DFT results

PBEsol predicts that anti-Ruddlesden-Popper Sr4Sb2O (I4/mmm) (+4.5% shear strain between [100] and [001]) has a mean NN distance of 2.830 Å, a minimum first-shell distance around O of 2.469 Å and a longest center-to-vertex distance in the O coordination polyhedron of 2.470 Å.